compound  symmetry  functional  result
tetragonal V14MoIr  P4/mmm  DFT (r2SCAN)  average volume of vanadium atoms by Bader partitioning 12.3 Å^3; average volume of molybdenum atoms by Bader partitioning 19.0 Å^3; average volume of iridium atoms by Bader partitioning 22.4 Å^3
tetragonal Ti2PdCu2  P4/nmm  DFT (r2SCAN)  average volume of titanium atoms by Bader partitioning 11.2 Å^3; average volume of palladium atoms by Bader partitioning 18.5 Å^3; average volume of copper atoms by Bader partitioning 14.9 Å^3
rhombohedral Sc2Zn16Si  R3m  DFT (r2SCAN)  average volume of scandium atoms by Bader partitioning 12.7 Å^3; average volume of zinc atoms by Bader partitioning 15.0 Å^3; average volume of silicon atoms by Bader partitioning 19.3 Å^3
tetragonal Rh4PdBe5  P4/mmm  DFT (r2SCAN)  average volume of rhodium atoms by Bader partitioning 19.4 Å^3; average volume of palladium atoms by Bader partitioning 18.6 Å^3; average volume of beryllium atoms by Bader partitioning 2.1 Å^3
hexagonal LaNpCl6  P-6  r2SCAN+U  average volume of lanthanum atoms by Bader partitioning 19.6 Å^3; average volume of neptunium atoms by Bader partitioning 19.9 Å^3; average volume of chlorine atoms by Bader partitioning 27.4 Å^3
orthorhombic Sc3Ni4Ge4  Immm  DFT (r2SCAN)  average volume of scandium atoms by Bader partitioning 10.8 Å^3; average volume of nickel atoms by Bader partitioning 13.8 Å^3; average volume of germanium atoms by Bader partitioning 19.1 Å^3
orthorhombic Co2Mn3O8  Pmn21  r2SCAN+U  average volume of cobalt atoms by Bader partitioning 9.9 Å^3; average volume of manganese atoms by Bader partitioning 6.6 Å^3; average volume of oxygen atoms by Bader partitioning 11.5 Å^3
orthorhombic Ba2Pd3As  Pmm2  DFT (r2SCAN)  average volume of barium atoms by Bader partitioning 26.8 Å^3; average volume of palladium atoms by Bader partitioning 25.8 Å^3; average volume of arsenic atoms by Bader partitioning 26.1 Å^3
half-Heusler LuNiSb  -  DFT (r2SCAN)  average volume of lutetium atoms by Bader partitioning 14.9 Å^3; average volume of nickel atoms by Bader partitioning 16.5 Å^3; average volume of antimony atoms by Bader partitioning 29.0 Å^3
cubic Hf  Im-3m  DFT (r2SCAN)  average volume of hafnium atoms by Bader partitioning 22.2 Å^3
orthorhombic AgAu2Zn8  Immm  DFT (r2SCAN)  average volume of silver atoms by Bader partitioning 17.8 Å^3; average volume of gold atoms by Bader partitioning 21.8 Å^3; average volume of zinc atoms by Bader partitioning 13.7 Å^3
orthorhombic Cs2In2Br5  Ima2  r2SCAN+rVV10  average volume of cesium atoms by Bader partitioning 41.4 Å^3; average volume of indium atoms by Bader partitioning 28.2 Å^3; average volume of bromine atoms by Bader partitioning 41.1 Å^3
cubic Cs2TlLuF6  Fm-3m  DFT (r2SCAN)  average volume of cesium atoms by Bader partitioning 37.8 Å^3; average volume of thallium atoms by Bader partitioning 27.5 Å^3; average volume of lutetium atoms by Bader partitioning 11.6 Å^3; average volume of fluorine atoms by Bader partitioning 17.4 Å^3
orthorhombic Pu2Ir5B4  Fmmm  DFT (r2SCAN)  average volume of plutonium atoms by Bader partitioning 18.9 Å^3; average volume of iridium atoms by Bader partitioning 17.2 Å^3; average volume of boron atoms by Bader partitioning 7.5 Å^3
tetragonal Sr2ZnGa4Al3  P-4m2  DFT (r2SCAN)  average volume of strontium atoms by Bader partitioning 19.2 Å^3; average volume of zinc atoms by Bader partitioning 19.0 Å^3; average volume of gallium atoms by Bader partitioning 27.4 Å^3; average volume of aluminum atoms by Bader partitioning 14.1 Å^3
tetragonal SrPt2Au4  I4/mmm  DFT (r2SCAN)  average volume of strontium atoms by Bader partitioning 16.4 Å^3; average volume of platinum atoms by Bader partitioning 18.7 Å^3; average volume of gold atoms by Bader partitioning 20.0 Å^3
tetragonal TaPd9Sb2  P4/mmm  DFT (r2SCAN)  average volume of tantalum atoms by Bader partitioning 12.8 Å^3; average volume of palladium atoms by Bader partitioning 15.9 Å^3; average volume of antimony atoms by Bader partitioning 18.0 Å^3
cubic HfTcCoSn  F-43m  DFT (r2SCAN)  average volume of hafnium atoms by Bader partitioning 13.1 Å^3; average volume of technetium atoms by Bader partitioning 18.9 Å^3; average volume of cobalt atoms by Bader partitioning 14.5 Å^3; average volume of tin atoms by Bader partitioning 17.4 Å^3
AuAsSe  P21/c  r2SCAN+rVV10  average volume of gold atoms by Bader partitioning 23.1 Å^3; average volume of arsenic atoms by Bader partitioning 22.0 Å^3; average volume of selenium atoms by Bader partitioning 25.1 Å^3
monoclinic Ca2NiRhO6  C2/m  r2SCAN+U  average volume of calcium atoms by Bader partitioning 11.5 Å^3; average volume of nickel atoms by Bader partitioning 8.1 Å^3; average volume of rhodium atoms by Bader partitioning 9.5 Å^3; average volume of oxygen atoms by Bader partitioning 12.0 Å^3
tetragonal Ti4MoBi2  I4/mcm  DFT (r2SCAN)  average volume of titanium atoms by Bader partitioning 13.0 Å^3; average volume of molybdenum atoms by Bader partitioning 23.5 Å^3; average volume of bismuth atoms by Bader partitioning 35.3 Å^3
Sc2Mg2Ag2AuZn  P-4m2  DFT (r2SCAN)  average volume of scandium atoms by Bader partitioning 11.7 Å^3; average volume of magnesium atoms by Bader partitioning 6.2 Å^3; average volume of silver atoms by Bader partitioning 27.4 Å^3; average volume of gold atoms by Bader partitioning 30.9 Å^3; average volume of zinc atoms by Bader partitioning 25.7 Å^3
orthorhombic Ca2Ru5B4  Fmmm  DFT (r2SCAN)  average volume of calcium atoms by Bader partitioning 12.8 Å^3; average volume of ruthenium atoms by Bader partitioning 17.5 Å^3; average volume of boron atoms by Bader partitioning 9.6 Å^3
tetragonal TmNi2P2  I4/mmm  DFT (r2SCAN)  average volume of thulium atoms by Bader partitioning 13.8 Å^3; average volume of nickel atoms by Bader partitioning 11.2 Å^3; average volume of phosphorus atoms by Bader partitioning 15.8 Å^3